First-principles data

With HSE06, we obtain for Ti2NiSi (P4/mmm) an E_f of -0.50 eV atom⁻¹.
Calculations on MgPd3Ag2 (P-3m1) with RPA@r²SCAN yield an E_f of -0.34 eV atom⁻¹.
Calculations on TiMo3B4 (Pmm2) with PET-OMAD-S (machine-learned potential) yield an E_f of -0.72 eV atom⁻¹.
Calculations on CaZnSi (C2/m) with PET-MAD-S 1.6 (machine-learned potential) yield an E_f of -0.48 eV atom⁻¹.
With PBEsol, we obtain for CdHg2MgSSe3 (Pm) an E_f of -0.56 eV atom⁻¹.
With r²SCAN, we obtain for KAgO2 (Pmmm) an E_f of -0.82 eV atom⁻¹.
With r²SCAN, we obtain for RuZn2Ga (P63/mmc) an E_f of -0.12 eV atom⁻¹.
Calculations on ScInSb2Se2Te4 (Pm) with r²SCAN+D3(BJ) yield an E_f of -0.62 eV atom⁻¹.